amorphous In-Zn oxide (In:Zn = 5:1), O atom (bonded to 3 In; to 3 In and 1 Zn without the defect; 3.12 Å from the defect) at an O vacancy (charge +2; the missing O was bonded to 3 In; nearest metals In at 2.2 Å, In at 2.4 Å, In at 2.7 Å, Zn at 2.9 Å and In at 3.4 Å)
functional: HSE06 on r²SCAN geometries
remark: such values missed their lab check; a learned potential made the glass; the sign means little, as η is near 1
oxygen-17 quadrupolar coupling C_Q: -4.46 MHz

diamond cubic Si (#227), Bi(Si)–Si(i) complex, net spin moment: 1 μB for charge +2, 0 μB for charge +1, metastable defect configuration for charge +1
functional: HSE06
remark: one charge is never the lowest (negative U); it has rearranged away from the named sites; the pair isn't bound at some charges; such barriers missed their lab check, and real ones can be far lower
ΔE_b for h⁺ capture (Marcus), initial charge state +1: 0.05 eV

cubic Dy2O3, point defect Se(O)
functional: DD-RSH-CAM
Se–Dy nearest-neighbour bond length for charge 0: 2.56 angstrom
magnitude of the Se displacement from its lattice site for defect charge 0: 0.55 angstrom
Se–Dy nearest-neighbour bond length for charge -1: 2.55 angstrom
magnitude of the Se displacement from its lattice site for defect charge -1: 0.54 angstrom
Se–Dy nearest-neighbour bond length for charge -2: 2.56 angstrom
magnitude of the Se displacement from its lattice site for defect charge -2: 0.53 angstrom

gaseous MoCl3(PMe3)2, name: trichlorobis(trimethylphosphine)molybdenum
functional: G0W0@ωB97X-D3(BJ)//ωB97X-D3(BJ)
remark: not checked against measurements
ionization energy of occupied level 1, counted from the highest, degenerate levels grouped: 7.0 eV
ionization energy of occupied level 2, counted from the highest, degenerate levels grouped: 7.5 eV
ionization energy of occupied level 3, counted from the highest, degenerate levels grouped: 8.0 eV
ionization energy of occupied level 4, counted from the highest, degenerate levels grouped: 9.3 eV
ionization energy of occupied level 5, counted from the highest, degenerate levels grouped: 9.4 eV
ionization energy of occupied level 6, counted from the highest, degenerate levels grouped: 9.6 eV

bare α-Al2O3(0001), reaction Al* + 3 HCl(g) + 2 PEt3(g) → Al vacancy holding 3 H + AlCl3(PEt3)2(g) at a top Al atom (originally bonded to 3 O), 1.37 nm² cell
functional: rev-vdW-DF2//r²SCAN+rVV10
remark: not checked against measurements
overall reaction energy, normalised to the number of atoms removed: -3.48 eV

HfF4 (100) with one HfF4 unit added, reaction HfI3* + F* + HI(g) → HfI4* + HF(g) at the added Hf atom (originally bonded to 6 F), 1.52 nm² slab cell
functional: r²SCAN+rVV10
remark: not checked against measurements
reaction energy for uptake of the ligand: 0.81 eV

the gas-phase ion-pair formation e⁻ + Co(acac)(C2H4) → Co(acac)⁻ + C2H4⁺ + e⁻, acac: acetylacetonato
functional: r²SCAN-D4//ωB97X-D3(BJ)
remark: not checked against measurements
thermodynamic threshold energy at 0 K: 11.59 eV

a-InGaZnO4 (cooling rate 3 K/ps), O atom (of a hydroxyl; neighbours Zn at 2.01 Å (which has 4 O), In at 2.28 Å (6 O), In at 2.30 Å (5 O); H at 0.987 Å; 0.99 Å from the defect) at interstitial H (charge +1; as a hydroxyl; nearest metals Zn at 2.4 Å, In at 2.6 Å, In at 2.7 Å, Zn at 2.9 Å and Zn at 3.0 Å), spectral broadening 1 eV, measured ZnO peak used as the energy calibration standard
functional: LAK with a full core hole on r²SCAN geometries
remark: not checked against measurements; a learned potential made the glass
O K-edge XAS peak cross-section (1st of 3 peaks): 1.08 Mb
σ_abs at O K-edge peak 2 of 3: 1.14 Mb
O K-edge absorption cross section at the 3rd of 3 peaks: 0.38 Mb

gaseous Nb(O)H2, name: dihydridooxoniobium
functional: binary-encounter-Bethe (BEB) theory on G0W0 levels//ωB97X-D3(BJ)
remark: not checked against measurements
total cross section for ionization by electron impact at 70 eV: 7.80 Å²
total cross section for ionization by electron impact at 100 eV: 7.58 Å²
total cross section for ionization by electron impact at 200 eV: 6.07 Å²
total cross section for ionization by electron impact at 500 eV: 3.61 Å²
total cross section for ionization by electron impact at 1000 eV: 2.20 Å²

interstitial O near the interface of Al2O3 on GaN(0001), 3.8 Å into the amorphous Al2O3 from interface 1, the Ga face, (0001), of GaN against Al2O3, bonded to 2 Al + 1 Ga at charge 0, bonded to 2 Al + 1 Ga at charge -2
functional: HSE06
remark: one site in one model; includes a wider rearrangement of the stack; the defect moves or rebonds away from this site; this method missed its lab check
U_eff = E(q+1) + E(q−1) − 2E(q) at q = -1: -0.75 eV

gas-phase reaction HfCp2Cl2 + cyclo[OSiH2OSiH2] → Hf(OSiH2OSiH2(cyclo[CHCHCHCHCH]))CpCl2, second reactant: a molecular model of a siloxane ring of two Si; surface modeled: silica
functional: PW6B95-D3(BJ)//ωB97X-D3(BJ)
remark: not checked against measurements
enthalpy change of the reaction at 298 K: -57.6 kJ mol⁻¹

h-BN (P63/mmc), C on B's site next to C on N's site, at the measured lattice, charge -1, spin 1/2, about C2v symmetry, nucleus: B with 3 N at 1.42 to 1.45 Å, 4.35 Å from the atom with the most spin, mean of 2 alike
functional: HSE06
remark: in a test radical the isotropic part was over 25% off the all-electron value
smallest-magnitude principal value of the ¹¹B hyperfine tensor: -0.45 MHz
intermediate-magnitude principal value of the ¹¹B hyperfine tensor: 0.45 MHz
largest-magnitude principal value of the ¹¹B hyperfine tensor: 3.51 MHz
core-polarization contribution to the ¹¹B isotropic hyperfine coupling constant: -1.96 MHz

sulfur-doped SiGe (F-43m) with a dopant concentration of 3.7×10²⁰ atoms/cm³ (1.56% of the germanium replaced), neutral dopants periodically arranged in the ordered alloy, cell fixed to the undoped r2SCAN one, site point group -43m, spin-orbit interaction omitted
functional: LAK on r²SCAN geometries
remark: not checked against measurements; another form is close in energy, and other methods may prefer it; its carriers are neither clearly free nor bound; the conduction band edge is ill-defined
E(lowest split CBM level, doped) − E_CBM(undoped): -0.256 eV
spectral weight of the lowest sublevel of the split CBM: 33 %
ΔE_C on doping, 2nd-lowest sublevel of the split edge: 0.015 eV
spectral weight of the second-lowest level of the split conduction band edge: 29 %
shift of the third-lowest component of the split CBM relative to the undoped CBM: 0.146 eV
w_3 of the split conduction band minimum: 36 %

β-SiC, point defect Ni(Si), 3C polytype, charge -1, spin 3/2, about Td symmetry, nucleus: C with 4 Si at 1.88 to 1.90 Å, 4.76 Å from the atom with the most spin, mean of 12 alike
functional: PBEsol on HSE06 geometries
¹³C Fermi contact term a: 5.00 MHz
dipolar ¹³C hyperfine coupling constant T (A∥ = a_iso + 2T): 0.88 MHz
atomic spin population (Voronoi partitioning): 0.023 electrons

HfZrO4 (#7), La(Hf)–N(O) complex, polar orthorhombic phase, Hf and Zr in alternate (001) planes, charge +2, at a 4-fold site of O, C1 symmetry, local vibrational mode: the 2nd highest of 2
functional: r2SCAN
remark: its lab check passed, but had no case like this; may lie within the host's longitudinal optical band
ω_harm: 797 cm-1
harmonic vibrational frequency with the defect's ¹⁴N replaced by ¹⁵N: 793 cm-1
vibrational frequency in the harmonic approximation with one nearby O labelled as ¹⁸O rather than ¹⁶O: 793 cm-1

TS for the homogeneous vapor-phase exchange of ligands that converts GaH(CH3)2 and AlH3 into GaH2(CH3) and AlH2(CH3), singlet PES, step 2/2
functional: ωB97X-D3(BJ)
imaginary-mode wavenumber (magnitude): 205 cm-1
length of the extra gallium-aluminum bond connecting the two reaction partners: 2.80 angstrom
Mayer bond order (MBO) of the additional Ga–Al bond linking the reactants: 0.23
net Hirshfeld charge on the first reactant moiety: 0.08 e

HfO2, O primary knock-on atom (PKA), monoclinic baddeleyite, a < b < c, β = 99°, bonded to 4 Hf, 192-atom supercell at 0 K, recoil along [1 0.58 -0.25], 31° from pointing at a bonded neighbour, impact parameter 1.0 Å to the O atom 2.8 Å ahead
functional: r²SCAN molecular dynamics
maximum PKA displacement at a recoil energy of 11.9 eV: 1.38 angstrom
maximum PKA displacement at a recoil energy of 17.2 eV: 1.75 angstrom
maximum PKA displacement at a recoil energy of 20.6 eV: 2.06 angstrom
maximum PKA displacement at a recoil energy of 24.8 eV: 4.27 angstrom
maximum PKA displacement at a recoil energy of 29.7 eV: 4.67 angstrom
maximum PKA displacement at a recoil energy of 32.6 eV: 4.55 angstrom

Ge (Fd-3m) doped with 0.781 at.% substitutional Be (3.4×10²⁰ cm⁻³), periodic arrangement of neutral dopant atoms, undoped bulk r2SCAN cell dimensions, without spin-orbit coupling, E_CBM evaluated at L
functional: LAK on r²SCAN geometries
remark: not checked against measurements
VBM position above E_F: 0.306 eV
E_C − E_F: 1.010 eV

monoclinic ZrO2 (P21/c), La on Zr's site next to Ti on Zr's site, charge -2, spin 1/2, about C1 symmetry, nucleus: Ti with 7 O at 1.92 to 2.66 Å, part of the defect and with the most spin
functional: DD-PBE0 on HSE06 geometries
remark: not checked against measurements
e²qQ/h of ⁴⁷Ti: -55.1 MHz

Mg/Si co-doped rocksalt Al0.67Sc0.33N with 2.08% Mg and 2.08% Si on the cation sites, zero pressure, one Al30Sc16SiMgN48 SQS
functional: PBEsol
remark: not checked against measurements
a lattice parameter: 4.213 angstrom

CH2 adsorbed on Si-terminated MnP-type RhSi(011) (axes b < a < c) precovered with 8.8 CH3 per nm², 1.58 nm² cell
functional: optB88-vdW//rev-vdW-DF2
remark: the same calculation in rev-vdW-DF2 missed its lab check on clean surfaces; the layer has a lower arrangement that the search missed; the search may have missed a lower arrangement of the layer
energy of formation from CH4(g) and H2(g): 1.66 eV

the reaction Ru(cymene)(tmm)* + O* → Ru(cyclo[C(CH(CH3)2)CHCHC(CH2)CHCH])(tmm)* + OH* on Ru(0001) precovered with 7.5 O per nm², 1.59 nm² cell, cymene: p-cymene, tmm: trimethylenemethane
functional: r²SCAN+rVV10//rev-vdW-DF2
remark: the same calculation in rev-vdW-DF2 missed its lab check on clean surfaces' barriers; the clean surface's cell may differ in width
TS energy shift, covered minus clean surface, gas-referenced: 1.18 eV

amorphous ternary oxide containing gallium and zinc in a mole ratio of 2 to 1, Ga atom (bonded to 4 O; 3.65 Å from the defect) at an O vacancy holding two H (charge 0; as two H on metals; the missing O was bonded to 2 Ga and 2 Zn; nearest metals Ga at 2.2 Å, Ga at 2.4 Å, Zn at 2.5 Å, Zn at 2.6 Å and Ga at 3.6 Å)
functional: r2SCAN
remark: such values missed their lab check; a learned potential made the glass
⁷¹Ga QCC (C_Q): -14.9 MHz
quadrupole asymmetry parameter η: 0.52

AlN (#186), substitutional Co on the Al site at a pure-screw threading dislocation (b = c), b = [0001], line direction [0001], lowest-energy core found, one defect every 10.0 Å along the line
functional: dielectric-dependent r²SCAN hybrid on r²SCAN geometries
remark: the same calculation in r2SCAN missed its lab check in Si
E_b to the dislocation (q = -1, E_b > 0 attractive): 1.10 eV